{"compound": "amorphous form of InGaZnO4", "system": "O atom (bonded to 2 Ga and 2 Zn at 1.86 to 2.15 Å), no defects, quench #1", "method": "HSE06 on r2SCAN geometries", "remark": "such values missed their lab check; a learned potential made the glass", "¹⁷O quadrupole coupling constant (C_Q) [MHz]": -3.29}